According to r²SCAN+rVV10, a Ru atom (bonded to 7 C, and to 3 Ru of the surface) of intact adsorbed tricarbonyl(2,3-dimethylbutadiene)ruthenium on clean (0001) surface of ruthenium (adsorption density 0.99 nm⁻²) (remark: at best metastable, as a reacted form is lower) has a d_min(Ru–C) of 1.95 Å, a Ru-C bond length (max) of 2.23 Å, a Ru–Ru bond distance to the substrate surface of 2.76 Å and a height z (z = 0 at the top heavy atom of the adsorbate-free surface) of 2.4 Å.